First-principles data

formula & symmetry & case & method & remark & result \\
\hline
SeO$_2$⁻ + F dissociation channel of electron attachment to an isolated SeO$_2$F molecule & - & - & CCSD(T)//ωB97X-D3(BJ) & not checked against measurements & thermodynamic threshold (T = 0 K) -0.11 eV \\
gas-phase dissociative electron attachment e⁻ + AlH(NMe3) → AlH⁻ + NMe3 & - & - & PBE0-D3(BJ)//ωB97X-D3(BJ) & not checked against measurements & thermodynamic threshold (T = 0 K) 0.43 eV \\
free-standing Hf$_{0.5}$Zr$_{0.5}$O$_2$ slab (parent phase: monoclinic P21/c, orientation: ($\bar{1}$11), cation layers: 5) & - & clean slab, biaxial strain ε = +1.5%, Hf planes alternating with Zr planes & one-shot HSE06 on r²SCAN+rVV10 orbitals and geometries & not checked against measurements; the k-mesh can miss a band edge & E$_{vac}$ − E$_{VBM}$ averaged over both surfaces 7.51 eV; mean electron affinity of the two faces 2.30 eV; calculated electronic band gap (counting any surface states) 5.21 eV \\
zinc indium gallium oxide ZnInGaO$_4$ & R3m & Mg in an interstitial position (Mg$_\text{i}$), using elemental reference phases for the atomic chemical potentials & r²SCAN with HSE06 band edges & a lower state may be missing; not checked against measurements & formation energy (E$_F$ = E$_g$/2) -2.98 eV; thermodynamically stable charge state at E$_F$ = E$_{VBM}$ + E$_g$/2 2 e \\
adsorbed SiBr$_2$I on Si-terminated NbSi$_2$(10$\bar{1}$2) & - & - & r²SCAN+rVV10//rev-vdW-DF2 & the same calculation in rev-vdW-DF2 missed its lab check & formation energy w.r.t. HBr(g) + SiH$_4$(g) + HI(g) + H$_2$(g) -3.57 eV \\
lithium copper silicide LiCu$_2$Si & Fm$\bar{3}$m & - & TASK & not checked against measurements & ρ₀λ product (constant mean free path approximation) 9.20 ×10⁻¹⁶ Ω m² \\
θ-TaN(0001), with a full layer of NH in the places of the next N & - & HfCl4 adsorbed, 0.89 nm² supercell & rev-vdW-DF2//r²SCAN+rVV10 & not checked against measurements; its electronic state is in doubt & molecular ΔE$_{ads}$ (negative for binding) -1.15 eV \\
unsupported slab model of β-Ga$_2$O$_3$(001) built from 4 cation layers of the C2/m crystal & - & Miller indices referred to a 12.2 × 3.0 × 5.8 Å cell, clean surface & one-shot HSE06 on r²SCAN+rVV10 orbitals and geometries & not checked against measurements; it may have no barrier to the lower form; only metastable; the k-mesh can miss a band edge & ionization energy of the surface with the higher vacuum level 9.25 eV; ionisation energy on the lower-vacuum-level side 7.83 eV; electron affinity of the surface with the higher vacuum level 6.48 eV; χ (surface with lower E$_{vac}$) 5.06 eV; calculated electronic band gap (counting any surface states) 2.77 eV \\
complexation equilibrium [Zn(H$_2$O)$_6$]²⁺ + C$_2$H$_2$N$_3$⁻ ⇌ [Zn(C$_2$H$_2$N$_3$)(H$_2$O)$_5$]⁺ + H$_2$O in water & - & ligand, in any protonation state: 1,2,3-triazole & PBE0-D3(BJ)/SMD//B3LYP-D4 with no outer waters & the same calculation in ωB97M-V/SMD missed its lab check; the method's mean absolute error on like measurements is 8.8 log units & common logarithm of the equilibrium binding constant at 25 °C 9.8 \\
protonolysis reaction NbF$_5$(g) + HCl(g) → NbClF$_4$(g) + HF(g) & - & - & transition-state theory with Eckart tunneling on ωB97M-V//ωB97X-D3(BJ) & this method missed its lab check on rates & log10 of the high-pressure-limit rate constant (cm³ molecule⁻¹ s⁻¹) at 100 °C -17.3; log10 of the high-pressure-limit rate constant (cm³ molecule⁻¹ s⁻¹) at 200 °C -16.4; log10 of the high-pressure-limit rate constant (cm³ molecule⁻¹ s⁻¹) at 300 °C -15.7; log10 of the high-pressure-limit rate constant (cm³ molecule⁻¹ s⁻¹) at 400 °C -15.2 \\
C at the Rh(111)/TiN(111) coincidence interface with Ti-terminated TiN & - & interfacial solute density of one atom per 1.00 nm², 16:13 surface cells in coincidence at 13.9°, TiN side strained by -0.4% and -0.4% & r²SCAN & this method missed its lab check; an idealized interface, with no sites tried inside the TiN; the conductor would break within itself first & Rice-Wang strengthening energy per solute atom (positive = strengthening, negative = embrittling), solute remaining on the Rh surface 0.00 eV; solute-induced change in work of separation, with the solute on the Rh side after fracture 0.00 J/m² \\
α-cristobalite SiO$_2$(101) with a surface Cl concentration of 4.9 × 10¹⁴ atoms/cm² & - & etch step (*O)3SiCl + HF(g) → (*O)3SiF + HCl(g) (HF replacing Cl), 1.63 nm² surface cell & RPBE//r²SCAN+rVV10 & not checked against measurements & energy change on adsorption of the intact reactant (negative if bound) 0.06 eV; overall reaction energy (isolated reactants to isolated products) -0.58 eV; reaction energy from separated reactants to adsorbed products -0.45 eV; energy required to desorb the volatile reaction product -0.13 eV \\
2H-WS2 (P63/mmc) with P on 6.25% of the S sites (2.3×10²¹ cm⁻³) & - & bulk layered crystal, periodic array of neutral dopants, at the undoped r2SCAN+rVV10 lattice, no spin-orbit coupling & r²SCAN on r²SCAN+rVV10 geometries & not checked against measurements & energy of the lowest VBM-derived level in the doped crystal relative to the undoped VBM -0.808 eV; spectral weight w of the lowest-lying state split from the VB edge 11 %; doping-induced shift of the second-lowest VBM-derived level 0.273 eV; spectral weight of the second-lowest VBM-derived level 88 % \\
amorphous AlN & - & reaction Al-N + HCl → Al-Cl + H-N of one molecule with one Al-N bond, at one 1.86 Å bond picked for a low transition state and for a low product, with the attacked Al bonded to 4 N, and the leaving N to 4 Al at angles of 86°, 107° and 162° to the bond & PBE0-D3(BJ) on r²SCAN+rVV10 geometries & a learned potential made the glass & calculated zone-center band gap of the bare supercell before adding the molecule 4.21 eV \\
bare (0001) surface of α-Al$_2$O$_3$ & - & band of the Hf-Cl stretch of Cl bonded to Hf (one mode per cell) at the reacting site after the step HfCl4 → HfCl3* + Cl*, cell area 1.4 nm² & PBEsol & not checked against measurements; the product may have lower forms; less sure, as it couples to atoms that were held; rough, from few k-points & infrared intensity per cell, sum of the two in-plane polarizations 80 km/mol \\
bare Mo(110) & - & reaction Mo(PhEt)2 → C16H19Mo* + H* (by C-H scission; Mo(PhEt)2 = bis(ethylbenzene)molybdenum) at a full inhibitor layer of butanal (bound by butanal → C4H7O* + ½ H2; 5.9 per nm²), 1.54 nm² cell, gas at 10 Pa & transition-state theory on r²SCAN+rVV10 & not checked against measurements; an unconfirmed saddle; with estimated vibrations & Arrhenius E$_a$ of the reaction from the adsorbed state at 250 °C 2.66 eV; log10 of the pre-exponential factor for the reaction from the adsorbed state in s⁻¹ at 250 °C 12.5; log10(k/s⁻¹) from the adsorbed state at 250 °C -13.2; decadic logarithm of the reverse reaction rate constant, k in s⁻¹, at 250 °C 6.4; log10 of the fraction of impinging molecules that react at 250 °C -26.3 \\